[PBEsol] Ga2BAs2Sb in I-4m2 (remark: doubtful): density of states within about 0.2 eV of the Fermi level = 0.058 states/eV per atom